Computed values

DFT (r2SCAN) predicts that Pa₃K₄Si₄O₁₇ in C2/m, monoclinic has an electric field gradient V_zz at Si of 1.93 ×10²¹ V/m² and an EFG asymmetry (Si) of 0.54.

DFT (r2SCAN) gives GdPa2O6 in Immm an imaginary part of the dielectric constant due to interband transitions at 3 eV of 0.14 and an imaginary part of the dielectric constant due to interband transitions at 5 eV of 6.1.

r²SCAN+rVV10 predicts that CsLaMgI6 in P312 has a Cs 5p orbital occupancy per atom of 6.0, a Cs 5p-band center vs. VBM (occupied states) of -6.98 eV, a La 5d orbital occupancy per atom of 1.7, a La 4f orbital occupancy per atom of 0.2, a La 4f-band center vs. VBM (occupied states) of -0.50 eV and an I 5p orbital occupancy per atom of 5.5.

r²SCAN+U gives TiCr₃K₃O₈ in R-3m, rhombohedral an average chromium spin moment with its induced spin polarisation included of 3 μ_B.

r²SCAN+U predicts that Fe₂VO₄ (vanadium ferrite) in C2/m, monoclinic has a μ_V of 1.46 μ_B.

r²SCAN+rVV10 predicts that AlHCl₄ in C2/c, monoclinic has an energy above the convex hull of 61 meV/atom, a cohesive energy per atom of 3.27 eV per atom and a ρ_calc of 2.05 g/cc.

DFT (r2SCAN) predicts that Mn2Se3 in C2/m has an intraband plasma frequency of 2.46 eV, a √⟨v_F²⟩ of 4.42 ×10⁵ m/s, a bulk resistivity × electron mean free path of 39.9 ×10⁻¹⁶ Ω m², a minimum unscreened plasma frequency of 2.02 eV, a largest principal value of ω_p of 2.79 eV and a resistivity–mean free path product along the best axis of 32.7 ×10⁻¹⁶ Ω m².

DFT (r2SCAN) gives Al₈Fe₄Gd in I4/mmm, tetragonal an intraband plasma frequency of 3.91 eV, a √⟨v_F²⟩ of 4.40 ×10⁵ m/s, a bulk resistivity × electron mean free path of 16.1 ×10⁻¹⁶ Ω m², a minimum unscreened plasma frequency of 3.03 eV, a largest principal value of ω_p of 4.29 eV and a resistivity–mean free path product along the best axis of 13.4 ×10⁻¹⁶ Ω m².